Computed values

Q: What does r²SCAN give for an O atom (bonded to 1 In and 2 Ga; to 2 In and 2 Ga without the defect; 3.88 Å from the defect) at interstitial H (charge -1; as a hydroxyl; nearest metals In at 2.5 Å, In at 2.7 Å, Zn at 2.8 Å, In at 2.8 Å and In at 3.1 Å) in InGaZnO4 (amorphous, low density, 5.24 g/cm³) (remark: not checked against measurements; a learned potential made the glass; metals trap two of the electrons, and in HSE06 such forms are almost never as stable as charge +1; includes a lasting rearrangement of the glass; without the cell's charged background, about 0.2 eV higher per unit of positive charge; with the core hole its sign may differ)?
A: The initial-state O 1s binding-energy shift (relative to its element's mean in the defect-free film) is -0.39 eV and the initial-state O 1s binding-energy shift (relative to the same atom without the defect) is -0.86 eV.